Simulation summary

| crystal | system | method | remark | BE(Hf 4f7/2) relative to E_vac of the surface prior to adsorption (single-line experimental calibration) [eV] |
|---|---|---|---|---|
| bare monoclinic-phase HfO2 (001) substrate | surface Hf atom (bonded to 6 O; 0.9 Å below the adsorbate-free surface's top heavy atom) beside intact adsorbed SiF4, coverage 0.95 × 10¹⁴ cm⁻² | HSE06 ΔSCF on r2SCAN+rVV10 geometries | its lab check passed, but had no case like this; the surface is metastable, as it has a lower form; its calibration, in a metal, may not carry over; at best metastable, as a reacted form is lower; a bond of the surface opens; less sure for a transition metal in a compound | 22.24 |